ordered Ge₀.₂₅Si₀.₇₅O₂ in C2, #5, neutral Ge_Si center (site 1 of 2), 24-atom cell, from the pure elements by PET-OMat-S (machine-learned potential) -> formation energy E_f 3.7 eV
NaBiO₂ in P2₁/m, #11, (0 0 1) surface, 19.4 Å film by HSEsol (remark: doubtful: the cells may differ in a second way, such as a distortion that only some of them made, so their differences needn't come from the stated change) -> electron affinity (EA) 1.9 eV
Mo₂RuN₃ in Cc, #9, neutral V_N center (next to 5 Mo and 1 Ru), 36-atom cell, from the pure elements by r2SCAN meta-GGA -> formation energy E_f 1.6 eV
AlB3N4, sheet by DFT (PBEsol) (remark: doubtful: it includes the strain energy of another functional's geometry) -> mixing energy relative to isostructural BN and AlN sheets 258.8 meV/atom